DFT results

DFT-LDA gives low cristobalite (SiO₂) an energy relative to the C2221 structure of -0.74 meV/atom.

GGA-PBE gives argutite (GeO₂) (remark: doubtful) an energy relative to the C2221 structure of -60.97 meV/atom.